rev-vdW-DF2 gives the reaction CH2CH* + O* → CH2C* + OH* on Mo(111) (remark: not checked against measurements) a reaction energy relative to isolated adsorbed species, without coadsorbate interactions of 0.14 eV.

r2SCAN+rVV10//rev-vdW-DF2 predicts that splitting of CH3C(CH)O* into co-products CH3CO* and CH* on the (0001) face of ruthenium (remark: not checked against measurements) has a reaction energy relative to isolated adsorbed species, without coadsorbate interactions of -0.31 eV.